Simulation summary

r2SCAN+rVV10 predicts that monolayer SnGeSeTe in the SnS structure (Ge, Te above, Sn, Se below) (zigzag-polarized form, at the polar phase's lattice) (remark: not checked against measurements) has an energy relative to the polar form of 85.46 meV per 4-atom cell. DFT (PBEsol) predicts that ML SiSe (structure type: SnS) (in a form that is relaxed from a start with the two planes slid opposite ways, and the metals close together between the chalcogens, on the polar form's lattice) (remark: not checked against measurements; the gap closes away from the polar form, so it's sensitive to the k-mesh; the gap closes, so it's sensitive to the k-mesh) has an energy relative to the polar form of -722.69 meV per 4-atom cell.